| Crystal | Symmetry | Case | Functional | Remark | Result | observed |
|---|---|---|---|---|---|---|
| Cu3Au-type Sc₃In | - | neutral Sc vacancy, 32-atom supercell, Sc-rich conditions | PET-OMat-S (machine-learned potential) | - | defect formation energy 1.4 eV | - |
| TaPt(101) slab | P4/mmm, tetragonal | film 9.2 angstroms in thickness | r²SCAN+SOC | - | γ_surf 2.4 J m-2 | - |
| CoPtPdNi(100) slab | I-4m2, tetragonal | film 3.8 angstroms in thickness | BLYP | doubtful: it includes the strain energy of another functional's geometry | γ_surf 1.2 J m-2 | - |
| rock-salt InAs | Fm-3m | (110) surface, 12.0 Å film | PBEsol | - | γ_surf 0.6 J m-2 | InAs (F-43m): surface energy 0.43 J/m² (single crystal, (110) face, indentation) |
| MnHfSb₂(10-10) slab | P-3m1, trigonal | film 6.9 angstroms in thickness | BLYP | - | density of electronic states g(E) within roughly 0.2 eV on either side of the Fermi level 0.618 states/eV per atom; DOS spin polarization near E_F -3.16 %; max. atomic spin moment m_s 3.558 Bohr magnetons | - |
| Ta₂V₃Co | R-3m, rhombohedral | neutral N in an interstitial position, 24-atom supercell | r2SCAN | - | maximum host-atom displacement Δr_max 0.393 Å | - |
| Co₂PdSe₄ | C2/m, monoclinic | - | PBEsol+DMFT | - | largest screened d-shell local moment in the paramagnetic phase 0.134 Bohr magnetons; largest instantaneous d-shell magnetic moment 1.379 Bohr magnetons; quasiparticle mass renormalization 1.234 | - |
| CaAl₂Se₄ | - | (100) slab, about 7 Å thick, orientation given in the ordered crystal's axes, with tellurium in place of the outermost selenium | HSE06 | - | calculated VBM–CBM gap 3.3 eV | - |